Ga1 N1, defect pair of a F dopant on a N site and a P dopant on a N site, charge +1, spin 1/2, about C1 symmetry, nucleus: Ga with 3 N at 1.91 to 1.94 Å, 2.96 Å from the atom with the most spin; DD-PBE0 on HSE06 geometries (remark: this charge is never the stable one); quadrupole coupling eQVzz/h of ⁶⁹Ga 62.1 MHz; net spin on the atom (in its Voronoi cell) 0.152 electrons